## SiH2Cl2* ⟶ SiHCl2* + H* on a 17.7 nm⁻² Pt-precovered, Si-terminated PtSi(011) surface (b < a < c), lateral cell area: 1.58 nm²
harmonic transition-state theory on RPBE//rev-vdW-DF2 results
remark: an adsorbed state may be short-lived
log10 of the site-normalized backward rate constant in s⁻¹ at unit coverages, 300 °C: 1.6

## monoclinic ZrO2(-111) hydroxylated to 4.5 bridged OH groups/nm², C atom (in C7H12NZr; bonded to H, 2 C and Zr; one of 5 alike) of the adsorbed product of the step O-Zr(C5H5)(NMe2)2* → O-ZrH(C5H5)(NMe2)* + MeN=CH2 (earlier: ZrCp(NMe2)3 binds at O-H and loses NMe2 as HNMe2), coverage 0.75 × 10¹⁴ cm⁻²
r2SCAN+rVV10 results
remark: the product may have lower forms
d(C–H): 1.08 angstrom
shortest C–C bond length: 1.41 angstrom
C-C bond length (max): 1.42 angstrom
d(C–Zr): 2.56 angstrom
height z (z = 0 at the top heavy atom of the adsorbate-free surface): 3.4 angstrom

## RhH(CO)4(ads) → Rh(CO)4(ads) + H(ads) on Rh(111) at a H precoverage of 9.9 nm⁻², lateral cell area: 1.01 nm²
optB88-vdW//rev-vdW-DF2 results
remark: the same calculation in rev-vdW-DF2 missed its lab check on clean surfaces' barriers
transition-state energy relative to the gas-phase reactant: -3.35 eV

## c-Si, Rh interstitial defect, charge +1, spin 1, about Td symmetry, nucleus: Si with 4 Si at 2.35 Å, 5.93 Å from the atom with the most spin, mean of 12 alike
r2SCAN on HSE06 geometries results
remark: the isotropic part lacks core polarization
isotropic hyperfine interaction with the ²⁹Si nucleus: -1.37 MHz
²⁹Si anisotropic HFCC A_aniso (A∥ = A_iso + 2A_aniso): -0.47 MHz

## gaseous Au(NH3), name: amminegold
G0W0@ωB97X-D3(BJ)//ωB97X-D3(BJ) results
remark: not checked against measurements
binding energy of occupied level 1 counted down from the HOMO, degenerate levels counted once: 6.8 eV
binding energy of occupied level 2 counted down from the HOMO, degenerate levels counted once: 8.9 eV
binding energy of occupied level 3 counted down from the HOMO, degenerate levels counted once: 9.6 eV
binding energy of occupied level 4 counted down from the HOMO, degenerate levels counted once: 9.8 eV
binding energy of occupied level 5 counted down from the HOMO, degenerate levels counted once: 10.0 eV
binding energy of occupied level 6 counted down from the HOMO, degenerate levels counted once: 13.0 eV

## CH3OH* → CH3O* + H* on acac-precovered Ir(111) (1.9 acac/nm²), 1.61 nm² cell, acac: acetylacetonate
r2SCAN+rVV10//rev-vdW-DF2 results
remark: the same calculation in rev-vdW-DF2 missed its lab check on clean surfaces' barriers; the barrier may be too high, as the path starts above the reactants' lowest state
E_TS − E_IS, with the adsorbed reactant as initial state: 0.87 eV
reverse activation barrier from the separately adsorbed products: 0.74 eV

## ZrC (Fm-3m, No. 225), Bi atom occupying a C lattice site, chemical potentials bounded by the elemental phases or spontaneous vacancy formation, competing compounds not considered
optB86b-vdW on r2SCAN geometries results
remark: not checked against measurements
Bi impurity formation energy in the Zr-rich limit, referenced to bulk Bi: 5.49 eV
Bi impurity formation energy in the C-rich limit, referenced to bulk Bi: 6.68 eV

## wurtzite AlN co-doped with Zn (16.7% of cation sites) and Zr (16.7% of cation sites), Al32Zn8Zr8N48 SQS (one configuration), (0001) film strained biaxially by -2%, homogeneous +P to -P or reverse switching through the layered hexagonal structure
r2SCAN+rVV10 results
volume per cation site at the transition state: 20.74 Å^3
c/a ratio in the transition-state geometry: 1.524
computed bandgap energy (at the transition state): 1.4 eV

## Si-H oxidation at an edge Si(OH)-H site of an H-terminated Si₁₀ cluster model of Si(100), by aqueous H2O2/HCl, 3 more explicit waters, c(etchant) = 1 mol/L, etchant preassembled, oxidation in multiple steps
LC-ωPBE-D3(BJ)/SMD//B3LYP-D4 results
remark: this method missed its lab check; the change with temperature is unreliable
lg(k/s⁻¹) per bond from Eyring theory at 80 °C and c(preassociated etchant) = 1 mol/L: -7.0

## O vacancy plus added NH near the interface between amorphous HfO2 and the amorphous In2O3 beneath it, 5.4 Å deep in a-HfO2, measured from interface 1
TASK results
remark: one site in one model; a metastable level in HSE06; the passivant doesn't stay bonded at the defect; the defect moves or rebonds away from this site; a nearby site is lower; a lower state of another sort isn't counted; includes a wider rearrangement of the stack; the same calculation in HSE06 missed its lab check
(+2/+1) charge transition level above the a-In2O3 VBM: 0.64 eV

## β-Si3N4(0001) with 6.0 NH2 and 6.0 NH per nm², etch step (*N)2(*NH)SiCl + HCl(g) → (*N)(*NH)SiCl2 + *NH (HCl breaking the Si-N back bond (to *N)), 1.50 nm² cell
rev-vdW-DF2//r2SCAN+rVV10 results
remark: not checked against measurements
reaction energy from separated reactants to product: 1.81 eV
relative energy of the product at the best site found (separated reactants as zero): 0.75 eV

## zinc blende ZnTe, P atom occupying a Te lattice site, charge -1, Td symmetry, local vibrational mode: the 2nd highest of 2, mostly of atoms other than the defect's P
DFT (r2SCAN) results
remark: may lie within the host's longitudinal optical band
squared amplitude of the normalized mass-weighted eigenvector on a Zn atom 2.33 Å from the defect P, largest of 4 such values: 0.20
kinetic energy fraction of the mode localized on the 2nd largest contributor of the 4 Zn neighbors at 2.33 Å from the defect P: 0.19
3rd highest kinetic energy distribution (KED) fraction among the 4 zinc atoms 2.33 Å from the defect's phosphorus: 0.19
4th highest kinetic energy distribution (KED) fraction among the 4 zinc atoms 2.33 Å from the defect's phosphorus: 0.19

## amorphous In-Zn oxide (In:Zn = 1:1), Zn atom (bonded to 4 O; 2.35 Å from the defect) at interstitial H (charge +1; as a hydroxyl; nearest metals Zn at 2.3 Å, Zn at 2.3 Å, Zn at 2.6 Å, Zn at 2.9 Å and In at 3.0 Å)
DFT (r2SCAN) results
remark: not checked against measurements; a learned potential made the glass; without the cell's charged background, about 0.2 eV higher per unit of positive charge; with the core hole its sign may differ
initial-state Zn 1s core-level shift (CLS) from the mean Zn binding energy in the defect-free film: 0.17 eV
initial-state contribution to the Zn 1s binding energy shift, referenced to the same atom with no defect present: 0.07 eV

## SiH2CH3 on CoSi2(111), Si-terminated, precovered with iPr-amd (1.3 nm⁻²), 1.49 nm² cell, iPr-amd: N,N'-diisopropylacetamidinate
optB88-vdW//rev-vdW-DF2 results
remark: the same calculation in rev-vdW-DF2 missed its lab check on clean surfaces
formation energy referenced to gas-phase CH4, SiH4 and H2: -0.34 eV

## amorphous In-Ga-Zn-O (In:Ga:Zn = 5:1:6), O atom (bonded to 1 In and 3 Zn; 3.67 Å from the defect) (the lower in coupling of 2 such) at interstitial H (charge +1; as a hydroxyl; nearest metals Zn at 2.2 Å, In at 2.5 Å, Zn at 2.5 Å, In at 2.5 Å and In at 2.6 Å)
HSE06 on r2SCAN geometries results
remark: such values missed their lab check; a learned potential made the glass
C_Q (e²qQ/h) of ¹⁷O: -2.14 MHz

## 4H-SiC, Si–Ti defect pair (Si_C–Ti_Si), 4H polytype, charge +1, spin 1/2, on the quasi-cubic site of C and the quasi-cubic site of Si, about C3v symmetry, nucleus: Si with 4 C at 1.84 to 1.98 Å and 1 Ti at 2.57 Å, 4.62 Å from the atom with the most spin, mean of 3 alike
hybrid DFT (HSE06) results
Voronoi spin population of the atom: 0.015 electrons
PAW-sphere p spin population of the atom: 0.009 electrons
d-orbital spin population in the atom's PAW sphere: 0.002 electrons

## α-quartz GeO2, Al–vacancy defect pair (Al_Ge–V_O), charge 0, spin 1/2, about C1 symmetry, nucleus: Al with 4 O at 1.69 to 1.97 Å, part of the defect, 4.35 Å from the atom with the most spin
hybrid DFT (HSE06) results
remark: the isotropic part lacks core polarization
aluminum-27 A-tensor principal value closest to zero: 0.37 MHz
intermediate-magnitude principal component of A(²⁷Al): -0.53 MHz
largest-magnitude principal value of the ²⁷Al hyperfine tensor: -0.55 MHz

## Ti(OiPr)4 adsorbed on chlorinated monoclinic HfO2(-111), with 2.3 terminal Cl and 6.9 bridging Cl per nm², associative (non-dissociative) adsorption at 0.57 nm⁻²
ωB97M-V//r2SCAN+rVV10 results
remark: not checked against measurements
E_ad (negative values indicate attraction to the surface): -1.13 eV

## near-interface O vacancy in GeO2/Ge(111), 0.6 Å from interface 1 in a-GeO2, coordinated by 2 Ge
hybrid DFT (HSE06) results
remark: one site in one model; this method missed its lab check
Fermi contact coupling of 73Ge at the atom carrying the most spin, charge state -1: -286.8 MHz

## interstitial H near the interface of amorphous La2O3 on amorphous SiO2, 3.0 Å into the amorphous La2O3 from interface 2, bonded to 1 La + 1 O at charge +1, bonded to 3 La at charge -1
hybrid DFT (HSE06) results
remark: one site in one model; the H stays a proton, with its electrons on the stack's own atoms; this method missed its lab check
Fermi contact coupling of 139La at the atom carrying the most spin, charge state 0: 332.2 MHz

## α-cristobalite SiO2(101) with 4.9 single silanols per nm², band of the O-H stretch of hydrogen-bonded OH bonded to Ta (one mode per cell) at the reacting site before the step Ta-O-H* + HfCl4 → Ta-O-HfCl3* + HCl (earlier: TaCl5 binds at O-H and loses Cl as HCl, then H2O replaces the grafted group's Cl with OH, releasing HCl (four times)), 1.6 nm² cell
DFT (PBEsol) results
remark: not checked against measurements; rough, from few k-points
IR intensity per cell summed over both in-plane directions: 2100 km/mol

## H-terminated Ge(110) with one H per top-layer Ge atom, etch step (*Ge)(*GeH)GeF2 + F(g) → (*GeH)GeF3 + *Ge• (F• breaking the Ge-Ge back bond; once the site has reacted with 1 HF), A = 1.36 nm² per surface cell
r2SCAN+rVV10 results
remark: not checked against measurements
reaction energy from the separated reactants to the product: -3.52 eV

## gas-phase ion-pair formation e⁻ + Hf(NMe2)3(OAc) → Hf(NMe2)3⁺ + OAc⁻ + e⁻
PBE0-D3(BJ)//ωB97X-D3(BJ) results
remark: not checked against measurements
thermochemical threshold E_th(0 K): 7.83 eV

## BSG dielectric containing four boron atoms per 15 silicon atoms (represented by Si30B8O72), one HF molecule, at one cell's bottleneck, in a ring of 8 Si and 8 O atoms, centred 1.85 Å from the nearest atom of the undisturbed glass, closest contact H to O 1.63 Å, at the transition state
r2SCAN+rVV10 results
remark: the glass is a bond-switching model
total Bader charge of the molecule: -0.04 e
molecular bond length: 0.954 angstrom
Δr_max of the host atoms: 0.88 angstrom
glass strain energy: 0.32 eV